Calculated properties

[DFT (PBE)] triniobium tin, (111) film, ~7 Å thick, outermost Sn replaced by Zn: density of states within about 0.2 eV of the Fermi energy = 1.410 states/eV per atom
[DFT (PBE)] NiPt (space group C2/m), (100) surface, 8.7 Å film: density of states within about 0.2 eV of the Fermi energy = 1.627 states/eV per atom, spin polarisation of the electronic states near the Fermi level = -63.08 %, largest local spin magnetic moment μ_spin = 0.858 μB